DFT (PBEsol) gives monoclinic VMoTe4 (space group P2/m, monoclinic) a ΔEf of -0.2 eV per atom.
MS2 predicts that trigonal Pb2Bi2Te5 (space group P-3m1, trigonal) (remark: doubtful: it includes the strain energy of another functional's geometry) has a ΔEf of -0.2 eV per atom. As measured, it has a formation enthalpy of -225 kJ/mol.
revPBE predicts that rhombohedral NaCrSe2 (space group R-3m, rhombohedral) (remark: doubtful: it includes the strain energy of another functional's geometry) has a ΔEf of -0.8 eV per atom.
DFT (PBE) predicts that tetragonal Sr2NbTiO6 (space group I4/m, tetragonal) has a ΔEf of -3.1 eV per atom.
MACE-MPA-0 (machine-learned potential) predicts that tetragonal Zr2SnTiO8 (space group I-42m, tetragonal) has a ΔEf of -2.9 eV per atom.
SevenNet-0+D3(BJ) (machine-learned potential) predicts that orthorhombic Rb5LiS6 (space group Amm2, orthorhombic) (remark: doubtful: it relaxed to a cell whose proportions differ from the given one's by over 8%) has a ΔEf of -1.0 eV per atom.
DFT (PBE) predicts that orthorhombic Cr2ZrTiN4 (space group Pmm2, orthorhombic) (remark: doubtful: it includes the strain energy of another functional's geometry) has a ΔEf of -1.1 eV per atom.
DFT (PBE) predicts that orthorhombic TaNbCN (space group Pmm2, orthorhombic) has a ΔEf of -0.7 eV per atom.